Calculated properties

1. amorphous InGaZnO4, O atom (neighbours Ga at 1.95 Å (which has 4 O), In at 2.12 Å (4 O), In at 2.18 Å (5 O), In at 2.41 Å (4 O); 2.93 Å from the defect) at an O vacancy (charge +1; the missing O was bonded to 2 In and 1 Ga; nearest metals In at 2.1 Å, In at 2.2 Å, Ga at 3.0 Å, In at 3.2 Å and Ga at 3.5 Å): r2SCAN meta-GGA (remark: not checked against measurements; a learned potential made the glass; it may ionize in a larger cell; this form is never the stable one in HSE06) one-third of the trace of the ¹⁷O hyperfine tensor -139 MHz, smallest-magnitude principal component of the oxygen-17 hyperfine interaction -125 MHz, intermediate-magnitude principal value of the ¹⁷O hyperfine tensor -126 MHz, principal value of A(¹⁷O) with the largest magnitude -167 MHz
2. In and La co-doped wurtzite AlN (8.33% and 8.33% of cation sites, respectively), no applied stress, one SQS realization with cell contents Al40In4La4N48, uniformly poled (one domain): DFT (PBEsol) (remark: the same calculation in r2SCAN+rVV10 missed its lab check) d33 7.4 pm/V, d31 -3.2 pm/V, d15 -6.1 pm/V, piezoelectric strain coefficient d33,f of a laterally clamped film, along c 5.10 pm/V
3. substrate-free HfO2 film 4 cation layers thick, cut parallel to the (001) plane of the monoclinic P21/c crystal, 2 H2O(ads) per side per cell, cell area 26 Å²: one-shot HSE06 on r2SCAN+rVV10 orbitals and geometries (remark: this method missed its lab check; sensitive to the arrangement of H; the k-mesh can miss a band edge) bulk-referenced ionization potential (average of the two surfaces) 7.01 eV
4. bare W(110), reaction MoCl5 → MoCl4* + Cl* at a full inhibitor layer of butanethiol (bound by BuSH → C4H9* + S* + ½ H2; 2.7 per nm²), less one molecule per cell,, 1.48 nm² cell, gas at 10 Pa: transition-state theory on optB88-vdW//r2SCAN+rVV10 (remark: not checked against measurements; an unconfirmed saddle; with estimated vibrations) activation energy of the reaction from the adsorbed state, from the local Arrhenius slope at 400 °C 0.60 eV, lg(k/s⁻¹) for the reaction starting from the adsorbed state, 400 °C 8.7, log10 of the reverse rate constant in s⁻¹ at 400 °C 7.3, log10 of the gross forward rate per site in s⁻¹ at 400 °C, not corrected for the reverse reaction 4.1
5. near-interfacial V_O in an amorphous HfO2/InGa3Zn2O8 bilayer, both layers amorphous, at a depth of 4.0 Å in amorphous InGa3Zn2O8 from interface 2, with 1 Ga and 3 In nearest neighbors, E_F = E_VBM of a-InGa3Zn2O8, relative to molecular O2: HISS (remark: one site in one model; includes a wider rearrangement of the stack; not converged with the cell's size; a lower structure may be missing; not checked against measurements) defect formation energy E_f for q = +2 -4.20 eV
6. organosilicate glass (SiCOH) with two methyl groups to three Si (modelled as Si27C18O45H54), reaction Si-CH3 + HF → Si-F + CH4 of one molecule with one Si-CH3 bond, at one 1.83 Å bond picked as typical, with the attacked Si bonded to 3 O and 1 C, and the leaving C to 3 H and 1 Si at angles of 110°, 110° and 113° to the bond: rev-vdW-DF2 on r2SCAN+rVV10 geometries (remark: the same calculation in r2SCAN+rVV10 missed its lab check on reaction energies; the glass is a bond-switching model) energy of reaction (referenced to the free gas and pristine glass, with the byproduct desorbed to the gas phase, negative when favorable) -1.40 eV
7. gas-phase reaction Bi(NMe2)3 → BiH(NMe2)2 + MeN=CH2: transition-state theory on ωB97M(2)//PBE0-D3(BJ) (remark: not checked against measurements) log10 k∞ (s⁻¹) at 200 °C -10.2, log10 k∞ (s⁻¹) at 300 °C -6.1, log10 k∞ (s⁻¹) at 400 °C -3.1
8. w-ZnO with 8.33% Ga and 4.17% compensating vacancies on the cation sublattice, cell and ions relaxed to zero stress, single Zn42Ga4O48 SQS cell: HSE06 hybrid DFT (remark: not checked against measurements) c-axis longitudinal speed of sound under open-circuit conditions 6.20 km/s
9. gas-phase dissociative electron attachment e⁻ + TiCl4(NCMe) → TiCl3(NCMe) + Cl⁻, NCMe: acetonitrile: r2SCAN-D4//ωB97X-D3(BJ) (remark: not checked against measurements) thermochemical threshold E_th(0 K) -0.11 eV
10. half-monolayer (2×1) phase of O in triply coordinated sites on Mo(110), C atom (in C8H10O2Ru; bonded to O and Ru, and to 3 Mo of the surface) of reacted tricarbonyl(2,3-dimethylbutadiene)ruthenium (split into C8H10O2Ru (on Mo and O) and CO (on Mo)), θ = 0.89 nm⁻²: RPBE ΔSCF on r2SCAN+rVV10 geometries (remark: not checked against measurements; other products may be lower) C 1s core-level shift (work function of the adsorbate-free surface added) with respect to C bound to O and Ru in gaseous Ru(dmbd)(CO)3 -2.81 eV
11. Hf(NMe2)4 adsorbed on bare wurtzite ZnO(10-10), molecularly adsorbed at 0.54 per nm²: r2SCAN+rVV10 shortest interfacial Hf-O bond, adsorbate Hf to substrate O 2.17 Å, shortest interfacial N-Zn bond, adsorbate N to substrate Zn 2.02 Å, maximum adsorption-induced Hf–N bond length change 0.340 Å, maximum adsorption-induced C–N bond length change 0.037 Å, maximum adsorption-induced C–H bond length change -0.018 Å
12. the reaction Ru(PhEt)(chd)* + O* → Ru(cyclo[C(CH2CH2)CHCHCHCHCH])(chd)* + OH* on Ru(10-15), PhEt: ethylbenzene, chd: 1,3-cyclohexadiene: RPBE//rev-vdW-DF2 (remark: this method puts whole depositions too far uphill; a bond is so stretched that an adsorbate may be little more than its pieces) ΔE_rxn (species adsorbed separately) 0.75 eV